DFT results

Calculations on H2O(ads) → OH(ads) + H(ads) on Mo(110) at a Cl precoverage of 5.3 nm⁻² (slab area 1.12 × 10⁻¹⁴ cm² per cell) with optB88-vdW//rev-vdW-DF2 (remark: not checked against measurements) yield a reaction energy with each species adsorbed separately of -1.05 eV.
With HSE06-D3(BJ)//r²SCAN+rVV10, we obtain for the etch step (*Ge)SiCl3 + Cl(g) → *Ge• + SiCl4(g) (Cl• breaking the last Si-Ge back bond, from the Si side) on Ge(111):H with one H per top Ge (periodic surface cell, 1.25 nm² in area) (remark: not checked against measurements; without the halogen atom's spin-orbit coupling) an overall reaction energy at the most favorable site found, separated reactants to separated products of -1.42 eV.